Simulation summary

monoclinic AlBeSiPN₂ (Cc) | HSE06 (remark: doubtful: it includes the strain energy of another functional's geometry) | energy of mixing from BeAlSiN3 and BeAlSiP3 in the Cc structure: 215.5 meV/atom